Crystal & Symmetry & Method & Result \\
\hline
Bi1 O1 P1 Sr4 & I4mm & r2SCAN+rVV10 & second-order elastic constant C11 93.1 GPa; second-order elastic constant C12 27.4 GPa; second-order elastic constant C13 23.4 GPa; second-order elastic constant C33 79.9 GPa; second-order elastic constant C44 27.7 GPa; second-order elastic constant C66 34.1 GPa \\
ordered Zr0.75Ti0.25Ru & Pmmm & r2SCAN & second-order elastic constant C11 372 GPa; second-order elastic constant C12 109 GPa; second-order elastic constant C13 111 GPa; second-order elastic constant C22 317 GPa; second-order elastic constant C23 169 GPa; second-order elastic constant C33 315 GPa \\